| Formula | Symmetry | Case | experiment | Theory | Remark | Result |
|---|---|---|---|---|---|---|
| C | I41/amd, No. 141 | O_i[0] defect, biaxially strained by -1% in the (001) plane, cell of 32 atoms | undoped C (diamond, Fd-3m): band gap = 5.45 eV (298 K) | PBEsol | - | computed widest band gap in the vicinity of the Fermi level 3.692 eV; computed gap between the highest occupied and lowest unoccupied levels 3.692 eV |
| LaCuAl3 (100) surface | I4mm, No. 107 | thickness t = 8.5 Å | - | r2SCAN | - | workfunction 4.0 eV |
| BeZnSTe (11-20) surface | R3m, No. 160 | thickness t = 5.9 Å | - | PET-OMat-S+D3(BJ) (machine-learned potential) | - | surface formation energy 0.3 J/m2 |
| tetragonal WO3 | P4/nmm, No. 129 | -0.8% biaxial strain in the (001) plane | unstrained WO3 (α (tetragonal), P4/nmm): a = 5.25, c = 3.915 Å (phase stable 720 to 900 C) | LDA | - | a-axis lattice constant 5.263 angstrom; length of lattice vector c 3.902 angstrom |
| K4NaCl5 (010) surface | Immm, No. 71 | thickness t = 9.2 Å | - | HSE06@PBE | - | ionization potential 7.3 eV |
| GaAlSb2 | R3m, No. 160 | Sb_Ga[0] defect, cell size N_atoms = 28 | - | LDA | - | computed widest band gap in the vicinity of the Fermi level 0.329 eV; computed gap between the highest occupied and lowest unoccupied levels 0.329 eV |
| WTiC2 (11-20) surface | R-3m, No. 166 | thickness t = 4.6 Å | - | PBE | doubtful: it includes the strain energy of another functional's geometry | surface formation energy 3.1 J/m2 |
| Ta2W2Mo | Cm, No. 8 | - | - | r2SCAN | - | DOS near EF (about ±0.2 eV) 0.518 states/eV per atom |
| CrB-type SrSi (100) surface | - | thickness t = 9.6 Å | - | PBE | - | surface formation energy 0.9 J/m2 |
| hexagonal ReB2 | P63/mmc, No. 194 | - | - | r2SCAN | - | DOS near EF (about ±0.4 eV) 0.208 states/eV per atom |
| WGeSi | I4mm, No. 107 | Sn_Ge defect, 1 in every 9 substituted | - | r2SCAN | - | ΔE_sub 1.2 eV |
| BiSbSeTe2 | P2/m | sheet, 1 layer | - | r²SCAN+D3(BJ) | - | cleavage energy Ecl 0.3 J/m2 |
| LiAgS | I4/mmm, No. 139 | - | - | SevenNet-0 (machine-learned potential) | - | formation enthalpy -0.7 eV atom⁻¹ |
| Si2GeO6 | C2, No. 5 | Si_i[0] defect, 36-atom cell, μi = μi(pure element) | - | SevenNet-l3i5+D3(BJ) (machine-learned potential) | - | energy of formation 1.6 eV |
| SiC (100) surface | C2/m, No. 12 | thickness t = 19.9 Å | SiC (phase not stated): mean surface energy = 2.8 J/m² (ceramic) | non-SCC DFTB (tight binding) | - | surface formation energy 0.9 J/m2 |
| MgH4ZnO4 | P2/m, No. 10 | free-standing 2D crystal, 2 layers thick | - | HSE06@PBE | - | ionization potential 5.5 eV |
| GeO2 | - | (001)-cut slab, slab thickness of about 9 Å | - | r2SCAN | - | computed energy gap 2.4 eV |
| CoNi2Al3 (10-10) surface | P-3m1, No. 164 | thickness t = 3.5 Å | - | PBEsol | - | workfunction 4.3 eV |
| SnSi5C4Ge2 | P1, No. 1 | Si_i[0] defect, 24-atom cell, μi = μi(pure element) | - | PET-OMAD-S (machine-learned potential) | - | energy of formation 3.4 eV |
| GeFe2O4 | I41/amd, No. 141 | Al_Ge defect, 1 in every 4 substituted | - | vdW-DF2 | - | DOS near EF (about ±0.4 eV) 0.432 states/eV per atom; spin polarisation in the vicinity of the Fermi level -98.56 %; net spin magnetisation per cell 33 μB; largest local magnetic moment (spin contribution) 3.612 μB |
| HfNI | - | sheet, under -2% of biaxial strain in its plane | - | PBEsol | - | EA 3.9 eV |
| CsRbO2 | Imm2, No. 44 | - | - | SevenNet-0 (machine-learned potential) | without LO-TO splitting | highest Γ-point phonon frequency 891 1/cm |
| TeSe | C2, No. 5 | - | - | rSCAN | doubtful: it includes the strain energy of another functional's geometry | mixing energy relative to Te and Se in the P3121 structure -21.34 meV per atom |
| BiSb3Se2Te4 | Pm | - | - | PBE+D3(BJ) | - | formation enthalpy -0.2 eV atom⁻¹ |